{"compound": "the reaction MoO2Br2* + Al* → MoO2Br* + AlBr* on Mo(110)", "method": "rev-vdW-DF2", "remark": "this method missed its lab check; close to its periodic image, so may depend on the cell's size", "transition-state energy relative to the separately adsorbed reactants [eV]": 0.90}
{"compound": "amorphous Ta2O5 with OH (rearranged, 4.7 HF adsorbed per nm²)", "system": "reaction HF(g) → HF(surface, split or whole), 1.27 nm² cell", "method": "RPBE//r²SCAN+rVV10", "remark": "not checked against measurements; a rebuilt layer, which a real surface needn't reach; one patch of a glass that a learned potential made", "mean reaction energy between zero coverage and this coverage [eV]": -0.84, "mean energy of reaction for raising the coverage from 3.1 per nm² to this value [eV]": -0.48}
{"compound": "hydroxyl-terminated monoclinic HfO2(-111) with 2.3 terminal and 2.3 bridged OH per nm²", "system": "band of the O-H stretch of hydrogen-bonded OH bonded to two Hf (one mode per cell) at the reacting site after the step O-H* + SiMe3Cl → O-SiMe3* + HCl, 1.3 nm² cell", "method": "PBEsol", "remark": "the product may have lower forms", "mean length of the bonds involved in the stretch [Å]": 1.001}
{"compound": "clean Cu(111)", "system": "reaction acetone → C3H5O* + H* (by C-H scission), 0.88 nm² cell", "method": "r²SCAN+rVV10", "C–H separation at the saddle point for the bond that breaks [Å]": 1.69, "TS imaginary frequency (lower bound) [cm-1]": 969, "zero-point energy correction to the transition-state energy relative to the separated reactants [eV]": -0.18}
{"compound": "SiCl3CH2CHCH2 adsorbed on Si-terminated NiSi2(111)", "method": "r²SCAN+rVV10//rev-vdW-DF2", "remark": "the same calculation in rev-vdW-DF2 missed its lab check on binding energies", "Gibbs adsorption energy within the harmonic approximation at 200 °C and 10 Pa [eV]": 0.19, "Gibbs adsorption energy within the harmonic approximation at 300 °C and 10 Pa [eV]": 0.50, "Gibbs adsorption energy within the harmonic approximation at 400 °C and 10 Pa [eV]": 0.80}
{"compound": "the gas-phase reaction [Ga(SH)3]2 → 2 Ga(SH)3", "method": "a collision-limit estimate on ωB97M-V//PBE0-D3(BJ)", "remark": "not checked against measurements", "log10 of the upper limit to the high-pressure-limit rate constant (s⁻¹) at 200 °C": 8.8, "log10 of the upper limit to the high-pressure-limit rate constant (s⁻¹) at 300 °C": 10.5, "log10 of the upper limit to the high-pressure-limit rate constant (s⁻¹) at 400 °C": 11.8}
{"compound": "gas-phase reaction Al(CH3CH(CH2)CH3)I2 → AlI2 + CH3CH(CH2)CH3", "method": "PBE0-D3(BJ)", "remark": "not checked against measurements", "ΔH_rxn at 298 K [kJ/mol]": 303.6, "reaction entropy change, ΔSr, at 298 K and 1 bar [J/(mol K)]": 185}
{"compound": "Si-I", "system": "Al_{Si}-Au_{Si} pair, charge +1, spin 1/2, about Cs symmetry, nucleus: Si with 4 Si at 2.33 to 2.36 Å, 6.17 Å from the atom with the most spin, mean of 2 alike", "method": "HSE06", "remark": "the isotropic part lacks core polarization", "Si-29 contact hyperfine constant [MHz]": -6.68, "A_dip(²⁹Si) (A∥ = A_iso + 2A_dip) [MHz]": -4.05}
{"compound": "ZrO2:Mg (Pca2₁, 3.12% cation-site substitution, 1.56% of O sites vacant for charge balance)", "system": "(111) film at +2% biaxial strain, one quasi-random Zr31MgO63 cell, single domain, axis 1 the long one and 3 along the polarization as counted from fluorite", "method": "r²SCAN", "remark": "not checked against measurements", "elastic stiffness C11 [GPa]": 238, "elastic stiffness C22 [GPa]": 354, "elastic stiffness C33 [GPa]": 362, "elastic stiffness C23 [GPa]": 109, "elastic stiffness C13 [GPa]": 60, "elastic stiffness C12 [GPa]": 81}
{"compound": "reaction Mo((CH3)3CN)(N(CH3)2)2* → Mo(N(CH3)2)2* + (CH3)3CN* on Si-terminated Mo3Si(110)", "method": "harmonic transition-state theory on rev-vdW-DF2", "remark": "this method missed its lab check on barriers", "log10(kf/s⁻¹) at 200 °C": 4.7, "log10(kf/s⁻¹) at 300 °C": 6.1, "log10(kf/s⁻¹) at 400 °C": 7.1, "log10(k_rev/s⁻¹) at 300 °C, per site at unit coverages": -0.4}
{"compound": "amorphous mixed oxide of indium, gallium and zinc in the atomic proportions 1:2:1", "system": "O atom (neighbours Ga at 1.85 Å (which has 4 O), Ga at 1.99 Å (5 O), In at 2.24 Å (6 O), In at 2.47 Å (6 O); 2.54 Å from the defect) at an O vacancy (charge +2; the missing O was bonded to 1 In and 2 Ga; nearest metals Ga at 2.1 Å, In at 2.4 Å, Ga at 2.5 Å, Ga at 3.2 Å and Ga at 3.4 Å)", "method": "r²SCAN", "remark": "not checked against measurements; a learned potential made the glass; without the cell's charged background, about 0.2 eV higher per unit of positive charge; with the core hole its sign may differ", "initial-state oxygen 1s core-electron binding energy minus its mean value in the film without defects [eV]": 0.67, "initial-state O 1s core-level shift (CLS) from the same atom's binding energy in the pristine structure [eV]": 0.71}
{"compound": "a-InGaO (In:Ga = 2:1)", "system": "O atom (bonded to 2 In and 1 Ga at 1.86 to 2.29 Å), defect-free, quenched sample 1", "method": "HSE06 on r²SCAN geometries", "remark": "such values missed their lab check; a learned potential made the glass", "C_Q(¹⁷O) [MHz]": 6.00}